Computed values

crystal  symmetry  case  theory  remark  result  experiment
YFeNiSi2  I-4m2  -  PET-OMat-S (machine-learned potential)  -  Hill-averaged shear modulus G_H 91.15 GPa; VRH Young's modulus 225.0 GPa; c11 240.9 GPa; c12 75.54 GPa; c13 99.37 GPa; c33 239.9 GPa  -
(110)-oriented Co2FePt surface  #47  4.2 Å slab  GGA-PBEsol  -  magnetization M 1.68 μ_B/atom  -
(11-20)-oriented Cd3S2Se surface  #164  3.9 Å slab  GGA-PBEsol  -  surface energy per unit area 0.47 J/m²  -
AlGaInSb3  #6  -  r²SCAN  -  average electron effective mass 0.04 mₑ  -
zinc-blende CdTe  F-43m  (110) surface, 11.7 Å film  GGA-PBE  -  electron affinity χ 4.02 eV  CdTe (F-43m): electron affinity 4.28 eV (p-type)
Janus SSeSn  #156  2D form, number of layers: 3  LDA  doubtful  electron affinity χ 5.32 eV  -
O4PbW  #15  neutral W-on-Pb antisite, supercell size: 24 atoms  LDA  doubtful  highest spin magnetic moment among all atomic sites 1.004 μ_B  -
NbS4W  #8  2D form, number of layers: 1  PBE+D3(BJ)  -  average nearest-neighbor distance ⟨d_NN⟩ 2.423 angstrom; thickness excluding van der Waals radii 3.149 angstrom; lattice parameter a 3.246 angstrom; lattice parameter b 5.636 angstrom  -